| Formula | Symmetry | Functional | Lowest zone-center optical phonon frequency (negative if imaginary) [1/cm] |
|---|---|---|---|
| Rb2CdZnAs2 | P-6m2 | BEEF-vdW | 32.32 |